Calculated properties

SnZrBa$_2$O$_6$ (Fm$\bar{3}$m), substitutional antimony on the tin site, 1 in 4 by MACE-MPA-0+D3(BJ) (machine-learned potential) => substitution energy 0.71 eV
β-H$_2$NiO$_2$, two-dimensional crystal, 3 layers by rev-vdW-DF2 => height between the outermost atoms 12.92 Å, mean spacing of the layers 4.487 Å
ilmenite TiCdO$_3$ (10$\bar{1}$1) surface (R$\bar{3}$), 4.3 Å film by revPBE => ionization energy 5.41 eV
InSc$_2$N$_3$ (P$\bar{3}$m1), substitutional magnesium on the indium site, 1 in 8 by AM05 (remark: doubtful: it includes the strain energy of another functional's geometry) => substitution energy -1.30 eV
Zn$_3$CdO$_4$ (P3m1), neutral zinc vacancy (site 1 of 3), 32-atom cell by PBEsol (remark: doubtful: the moment doesn't fit the electron count, so bands are partly filled on this k-mesh) => net spin moment of the cell 1.744 μB, largest spin moment on one atom 0.284 μB
Pd$_3$Mg$_2$O$_8$ (P6$_3$mc), substitutional iridium on the palladium site, 1 in 6 by PBE+U => computed widest gap near the Fermi level 0.236 eV, computed gap between filled and empty levels 0.236 eV
AlGaInN$_3$ (100) surface (P2$_1$), 14.7 Å film by PBEsol => mean distance to the nearest neighbour 1.930 Å, distance between the film's outermost nuclei 13.02 Å, shortest distance between two atoms 1.840 Å
NiAl3 (Cmmm), Cd substituting for Al (next to 10 Al and 2 Ni), 1 in 24 by PBE (remark: doubtful: it includes the strain energy of another functional's geometry) => substitution energy 1.16 eV